First-principles data

1. Sr2InSbO6 in C2/m, neutral Sr vacancy, supercell size: 30 atoms, reference: pure elements: HSE06 hybrid DFT (remark: doubtful: it includes the strain energy of another functional's geometry) formation energy 10.65 eV
2. Sr-Ni-Pd-In compound Sr2NiPdIn2 in Pmn21: HSE06 hybrid DFT density of states within about 0.4 eV of the Fermi energy 0.424 states/eV per atom
3. zirconium titanium nitride (Zr2TiN) in Immm: GGA-PBEsol ΔEf -1.04 eV/atom
4. double perovskite Ba2NiOsO6, La replacing Ba, site fraction 1/8: r2SCAN meta-GGA density of states within about 0.4 eV of the Fermi energy 0.327 states/eV per atom, spin polarization ratio near the Fermi energy 99.73 %, total spin moment per cell 17 μB, largest local magnetic moment (spin contribution) 1.739 μB
5. MnGaGe in P4/nmm, Ag substituting for Mn, 1 in 8: r2SCAN meta-GGA a-axis lattice constant 4.092 Å, unit-cell parameter c 5.888 Å, ⟨dNN⟩ (dopant site, 12-fold coordination) 2.776 Å
6. aluminum vanadium oxide (Al2VO5) in Cmcm, (001) slab, 9.6 Å thick: r2SCAN+D3(BJ)-ATM (remark: doubtful: it includes the strain energy of another functional's geometry) surface energy 1.10 J/m²
7. Ge8SSe7 in Pm, As substituting for Se (site 3 of 5), 1 in 14: rVV10 substitution energy 1.31 eV
8. V2MoAu in P4/nmm, (101) surface, 9.0 Å film: HSE03 work function 4.08 eV